Calculations on Mn2FeCo3Ni6 (space group Pmm2, #25) (ε_biax = -0.8% in the (001) plane) with MACE-MPA-0 (machine-learned potential) yield a strain energy of 1.275 meV per atom and an average in-plane stress (σ_xx + σ_yy)/2 (tensile > 0) of -2.284 GPa. Calculations on MoReC2S2 (space group P2/m, #10) with LDA (VWN) yield a calculated energy gap of 0.00 eV.